Simulation summary

rutile (TiO2), Mo_{Ti} defect, charge +1, spin 1/2, about Cs symmetry, nucleus: Ti with 6 O at 1.93 to 2.01 Å, 3.61 Å from the atom with the most spin, mean of 2 alike by PBEsol on HSE06 geometries (remark: hardly checked against measurements for such a metal; its structure isn't quite that of the measured centre) => ⁴⁷Ti Fermi contact term a_iso -4.00 MHz, ⁴⁷Ti anisotropic hyperfine coupling b (A∥ = a + 2b) -0.55 MHz